With DFT-PBEsol, we obtain for rocksalt AlN (-1.5% biaxial strain in (111), no Poisson relaxation) a theoretical bandgap energy of 4.60 eV. In experiments on unstrained AlN (wurtzite, P63mc), the band gap is 6.1 eV (0 K).
With DD-r2SCANH, we obtain for Pb4HgS2Se3 (R3m) a theoretical bandgap energy of 1.51 eV.
With DD-RSH-CAM, we obtain for ordered Cd0.75Zn0.25Se0.75Te0.25 (Cm, monoclinic) (-1.5% uniaxial strain parallel to [100]) a theoretical bandgap energy of 1.78 eV.
Calculations on KMgP (P4/nmm, tetragonal) with M05 yield a theoretical bandgap energy of 3.46 eV.
With HSE06+D3(BJ), we obtain for As4S3O (P1) (+1.5% biaxial strain in the (001) plane) a theoretical bandgap energy of 0.77 eV.
With DFT-HSE06, we obtain for Cs2OsO2F4 (C2/m, monoclinic) (+2.4% uniaxial strain parallel to [001]) a theoretical bandgap energy of 3.17 eV.
Calculations on ordered Mg0.5Zn0.5S0.25Se0.75 (R3m, rhombohedral) with evGW0@r2SCAN yield a theoretical bandgap energy of 3.27 eV.
Calculations on ordered AgSn0.5Ge0.5Br3 (R3, rhombohedral) with DD-r2SCANH yield a theoretical bandgap energy of 4.51 eV.
With DFT-HSE06, we obtain for CuGe2As3 (Cm, monoclinic) a theoretical bandgap energy of 0.00 eV.
Calculations on CsNbOBrCl3 (P1, triclinic) with DD-r2SCANH yield a theoretical bandgap energy of 4.85 eV.
Calculations on MoBr6 (R-3) with sX-LDA yield a theoretical bandgap energy of 0.50 eV.
With r2SCANh, we obtain for GaPTe3Se (P1, triclinic) a theoretical bandgap energy of 1.18 eV.
With DFT-HSE06, we obtain for Hf6Nb2CrIn3 (Cmmm) a theoretical bandgap energy of 0.00 eV.
With HSEsol, we obtain for W4ZnGeC2 (P-6m2, hexagonal) a theoretical bandgap energy of 0.00 eV.
With DFT-HSE06, we obtain for δ-Ni2Al3 (P-3m1) a theoretical bandgap energy of 0.00 eV.
With DFT-r2SCAN, we obtain for Hf2MoFe (Fm-3m, cubic) a theoretical bandgap energy of 0.00 eV.
Calculations on Cr3PdN (Pm-3m, cubic) with DFT-HSE06 yield a theoretical bandgap energy of 0.00 eV.
Calculations on V2Ru3Zn (P4/mmm, tetragonal) (-2.4% uniaxial strain parallel to [001]) with DFT-r2SCAN yield a theoretical bandgap energy of 0.00 eV.
Calculations on FeCu4S4 (I-42m, tetragonal) with DFT-HSE06 yield a theoretical bandgap energy of 0.00 eV.
With DFT-HSE06, we obtain for cubic antiperovskite Sr3GeO (Pm-3m) a theoretical bandgap energy of 0.26 eV.
Calculations on Zn2InNO2 (Cmc2_1, orthorhombic) (keeping the Zn2GaNO2 lattice) with DFT-HSE06 yield a theoretical bandgap energy of 1.88 eV.
With DD-r2SCANH, we obtain for Tl2HfCl2Br4 (C2/m, monoclinic) a theoretical bandgap energy of 5.26 eV.
Calculations on Cd2RuZn3 (R-3m, rhombohedral) with WC yield a theoretical bandgap energy of 0.00 eV.
With revM06, we obtain for zincblende CdS (F-43m, cubic) a theoretical bandgap energy of 3.38 eV. Experiment gives it a band gap of 2.42 eV (sphalerite, 298 K).